We ran r2SCAN+rVV10 on a gain peak (mostly the antisymmetric deformation of CH3 bonded to O) in the infrared difference spectrum (after less before, reacting groups only, field normal to the surface, 20 cm-1 line width) of the step O-H* + SiMe3(OMe) → O-SiMe2(OMe)* + CH4 on SiO2 (amorphous, surface OH: 4.1 nm⁻²) (cell area 1.5 nm²) (remark: not checked against measurements; one small patch, and a learned potential made the glass; the product may have lower forms) and found that its IR intensity gained per cell (single-line equivalent at equal height) is 4.5 km/mol.